Crystal; Space group; Theory; Remark; Formation energy [eV/atom]
C4CdN4PbS4; No. 5; DFT (LDA); doubtful: it includes the strain energy of another functional's geometry; 0.14